{"compound": "ordered Sn0.25Si0.25Ge0.5", "space_group": "No. 12", "method": "GGA-PBE", "calculated band gap [eV]": 0.00}
{"compound": "AlTa", "space_group": "No. 123", "method": "GGA-PBE", "formation enthalpy [eV per atom]": -0.23, "experiment": "AlTa (phase not stated): formation enthalpy = -19.2 kcal/mol (298 K)"}
{"compound": "HfNF", "space_group": "No. 216", "method": "HSE", "calculated smallest direct gap [eV]": 5.596}
{"compound": "CuAuBr2", "space_group": "No. 156", "method": "WC", "remark": "doubtful: the gap is so narrow that the bands may be crossed or inverted", "calculated smallest direct gap [eV]": 0.115}